{"formula": "baddeleyite (ZrO₂)", "case": "N–Ga complex (N_O–Ga_Zr), charge +3, spin 1/2, on the O site with 3 Zr at a mean 2.09 Å, about C1 symmetry, nucleus: Zr with 7 O at 2.07 to 2.31 Å, 3.26 Å from the atom with the most spin", "xc": "PBEsol on HSE06 geometries", "C_Q(⁹¹Zr) [MHz]": -44.9, "integrated spin magnetization in the atom's Voronoi volume [electrons]": 0.015}
{"formula": "HfZrO₄", "sg": "Pc, #7", "case": "S incorporated on the O sublattice, polar orthorhombic phase, Hf and Zr in alternate (001) planes, charge -1, spin 1/2, on the O site with 1 Hf and 2 Zr at a mean 2.11 Å, about C1 symmetry, nucleus: Zr with 6 O at 2.10 to 2.38 Å and 1 S at 2.37 Å, with the most spin", "xc": "PBEsol on HSE06 geometries", "remark": "not checked against measurements", "C_Q(⁹¹Zr) [MHz]": -45.1}
{"formula": "wurtzite AlN", "sg": "P63mc", "case": "Zr on Al's site, charge -1, spin 1, about C3v symmetry, nucleus: Zr with 5 N at 2.14 to 2.66 Å, part of the defect and with the most spin", "xc": "DFT-HSE06", "remark": "not checked against measurements", "C_Q(⁹¹Zr) [MHz]": -17.6, "asymmetry parameter η": 0.00}